{"compound": "hole-induced peroxide defect (self-trapped holes, net charge +2) in amorphous In-Ga-Zn oxide of atomic ratio In:Ga:Zn = 1:1:2", "system": "on atoms within a few Å of an O site at the top of the valence band, originally bonded to Ga at 1.82 Å, Zn at 1.90 Å, Zn at 2.03 Å, Zn at 2.22 Å", "method": "DD-PBE0", "remark": "a learned potential made the glass; not checked against measurements, and a related check on crystals missed; one site in one model", "Ec − ε(2+/0) [eV]": 2.23, "ε(2+/0) − Ev [eV]": 1.23}
{"compound": "a-In-Ga-Zn-O (In:Ga:Zn = 1:2:1) containing an H_i defect", "system": "171-atom sample no. 1", "method": "DD-PBE0", "remark": "a learned potential made the glass; not checked against measurements", "(+1/-1) transition level below the conduction band minimum (most stable site for each charge state, hydride only for charge -1) [eV]": -0.19, "+1/-1 transition level depth below the conduction band edge, from the global-minimum site of each charge state [eV]": -0.13}